planar-constrained hexagonal h-BeO with 8.33% of the cations replaced by Zn, fully relaxed Be44Zn4O48 supercell, one special quasi-random structure by r2SCAN+rVV10 (remark: not checked against measurements) => relative energy (wurtzite phase = 0) 275.2 meV per formula unit
wurtzite ZnO [P63mc, hexagonal], Cr_Zn, charge state +2, 2 unpaired electrons, free-carrier scattering neglected, defect concentration 1 × 10²⁰ cm⁻³, directionally averaged by PBEsol (partly with r2SCAN force constants) + T-matrix and Boltzmann transport (remark: the same calculation in r2SCAN missed its lab check on dopants that give free carriers; the defect's scattering is probably a little low; leaves out scattering by the defect's spin or reorientation) => phonon thermal conductivity at room temperature with defect-induced force-constant changes but no mass difference 35.6 W m⁻¹ K⁻¹
monoclinic As2Se3, Ni_As, 4e position, CN = 3 (Se), average neighbour distance 2.42 Å by G0W0@r2SCAN + r2SCAN+rVV10 relaxation energies (remark: less sure for a partly filled d or f shell; not converged with the cell's size; not checked against measurements) => (+/0) level relative to the valence band maximum 0.36 eV
(0001) GaN capped with Al2SiO5, Ga atom (bonded to 3 N at 1.98 to 2.00 Å; 0.0 Å from the defect's centre; 0.8 Å into the GaN from the interface at the Ga face (0001) of GaN) at a Ga dangling bond (backed by three N) (charge 0; spin moment 1 μB; 0.8 Å into the GaN from the interface at the Ga face (0001) of GaN) in a stack by PBEsol ΔSCF on HSE06 geometries (remark: atoms' shifts narrowly missed their lab check; one small model of the interface) => initial-state component of the Ga 2p binding-energy shift, referenced to the average peak position inside the pristine GaN -0.04 eV, final-state contribution to the Ga 2p binding-energy shift relative to the mean line inside defect-free GaN -0.15 eV
adsorbate-free Pt (111) facet, surface Pt atom (bonded to 9 Pt, and to C of the adsorbate; 0.1 Å above the adsorbate-free surface's top heavy atom) beside the adsorbed product of the step OMe* → H2C=O* + H* (earlier: OMe is adsorbed alone), coverage = 0.94/nm2 by r2SCAN on r2SCAN+rVV10 geometries (remark: the program warned about the relaxation's electronic state; the product may have lower forms) => ground-state Bader charge of Pt 0.03 e, final-state Bader charge of Pt, including the core-hole charge 0.07 e
fluorinated m-HfO2(-111) with 18.3 F/nm², reaction Hf* + 4 F* + 3 Zn(C2H5)2(g) → Hf vacancy + HfF(C2H5)3(g) + 3 ZnF(C2H5)(g) at a top Hf atom (originally bonded to 6 F; already out on the surface, 6.3 Å from its lattice site), rebuilt surface structure, A_cell = 1.31 nm² by ωB97M-V//r2SCAN+rVV10 (remark: r2SCAN+rVV10 missed its lab check on which materials etch; the surface has many rebuilt forms, and lower ones may exist; the surface is metastable, as it has a lower form) => ΔE_rxn per atom removed (overall reaction) 6.12 eV
(V_N + F) near the interface of GaN(0001) with overlying Al2O3, Al2O3/GaN interface 1, gallium-polar (0001) orientation of the GaN, 4.1 Å into the GaN by DFT (r2SCAN) (remark: one site in one model; shallow levels aren't counted) => most stable defect charge state with the Fermi energy at the valence-band maximum of GaN 2 e, stable charge state for the Fermi level at the GaN conduction band minimum 0.00 e
non-crystalline In-Zn oxide of metal composition In:Zn = 2:1, O atom (neighbours In at 2.14 Å (which has 5 O), In at 2.17 Å (6 O), In at 2.19 Å (5 O), In at 2.25 Å (5 O); 2.91 Å from the defect) at an O vacancy (charge +2; the missing O was bonded to 2 In and 2 Zn; nearest metals Zn at 2.0 Å, In at 2.2 Å, Zn at 2.3 Å, In at 2.4 Å and In at 3.6 Å) by LAK ΔSCF on r2SCAN geometries (remark: not checked against measurements; a learned potential made the glass; includes a lasting rearrangement of the glass; without the cell's charged background, about 0.2 eV higher per unit of positive charge) => O 1s XPS binding energy shift vs. the mean over O atoms in the defect-free film 0.70 eV
InGaZnO4 [P2/m, monoclinic], V_Ga–Sn_Ga complex, cation-ordered structure, total magnetic moment 2 μB for q = 0 and 1 μB for q = -1 by hybrid DFT (HSE06) (remark: one charge is never the lowest (negative U); the spin is unsure; such values missed their lab check) => reorganisation energy λ for q = 0, starting at the q = -1 equilibrium geometry 0.82 eV, Huang–Rhys factor for lattice relaxation after the charge-state change -1 → 0, evaluated in charge state 0 27, effective harmonic phonon energy of the q = 0 potential energy curve in the 0/-1 configuration coordinate diagram 23 meV, reorganisation energy λ for q = -1, starting at the q = 0 equilibrium geometry 1.11 eV, Huang–Rhys factor for lattice relaxation after the charge-state change 0 → -1, evaluated in charge state -1 33, effective harmonic phonon energy of the q = -1 potential energy curve in the 0/-1 configuration coordinate diagram 29 meV
polar o-HfO2 with 6.25% of the cations replaced by Nd and 1.56% of the O sites left vacant as compensation, (111) film, 0% biaxial strain, Hf30Nd2O63 SQS cell, homogeneous polarization switching with polar and spacer layers interchanged by DFT (r2SCAN) (remark: the same calculation in r2SCAN+rVV10 missed its lab check; real films switch at far lower fields) => theoretical intrinsic coercivity from the steepest slope of the polarization-reversal path, forward 13.4 MV/cm, intrinsic coercive field from the maximum slope of the switching path, backward 8.6 MV/cm
TiCpCl3 adsorbed on Si/Ti-terminated Ti5Si3(0001) by r2SCAN+rVV10//rev-vdW-DF2 (remark: the same calculation in rev-vdW-DF2 missed its lab check on binding energies; run without spin, with rev-vdW-DF2's change with spin added; the program warned about an electronic state) => Gibbs free energy change on adsorption (harmonic) at 200 °C and 10 Pa -1.24 eV, Gibbs free energy change on adsorption (harmonic) at 300 °C and 10 Pa -0.96 eV, Gibbs free energy change on adsorption (harmonic) at 400 °C and 10 Pa -0.67 eV
gaseous AlH3(PH3), name: trihydrido(phosphine)aluminium by binary-encounter-Bethe (BEB) theory on G0W0 levels//ωB97X-D3(BJ) (remark: not checked against measurements) => rate coefficient for ionization by electron impact (Maxwell–Boltzmann distribution, k_BT_e = 2 eV) 3.2e-16 m³/s, rate coefficient for ionization by electron impact (Maxwell–Boltzmann distribution, k_BT_e = 3 eV) 2.7e-15 m³/s, rate coefficient for ionization by electron impact (Maxwell–Boltzmann distribution, k_BT_e = 5 eV) 1.7e-14 m³/s, rate coefficient for ionization by electron impact (Maxwell–Boltzmann distribution, k_BT_e = 10 eV) 8e-14 m³/s
reaction Cu(hfac)(vtms)* → Cu(CF3C(O)CC(CF3)O)(vtms)* + H* on Cu(111), hfac: hexafluoroacetylacetonate, vtms: vinyltrimethylsilane, SiC5H12 by rev-vdW-DF2 => breaking C-H bond distance at the TS 1.87 Å, magnitude of the imaginary frequency at the transition state in the rigid-slab approximation 972 cm-1, q_ads(TS), net Bader charge -0.81 e, ΔE_ZPE‡ for the forward reaction -0.24 eV
In-Ga-Zn oxide (amorphous, 1:4:1 metal atomic ratio), Ga atom (bonded to 5 O at 1.88 to 2.12 Å), melt-quench model no. 4, without defects by r2SCAN with semicore states (remark: such values missed their lab check; a learned potential made the glass; the sign means little, as η is near 1) => ⁷¹Ga quadrupolar coupling constant C_Q -11.2 MHz
wurtzite AlN alloyed with Sr and Si at 8.33% and 8.33% of the cation sites, respectively, fully relaxed Al40Sr4Si4N48 supercell, one special quasi-random structure by r2SCAN+rVV10 (remark: the same calculation in HSE06 missed its lab check) => calculated bandgap energy (counting any defect levels) 3.3 eV
Ta-doped MgZnO2 (Pmc2₁), 6.25% Ta_Mg, 1.3×10²¹ cm⁻³, ordered alloy, periodic array of neutral dopants, at the undoped r2SCAN lattice, site symmetry 1, no spin-orbit coupling by TASK on r2SCAN geometries (remark: the same calculation in HSE06 missed its lab check; another form is close in energy, and other methods may prefer it) => Moss–Burstein shift from rigid-band filling of the pure host to the same electron concentration 1.032 eV, rigid-band conductivity effective mass of the pure host at the same free-electron density 0.515 m_0, bare plasma frequency ωp of the pristine host under rigid-band n-type doping to the same carrier density 1.88 eV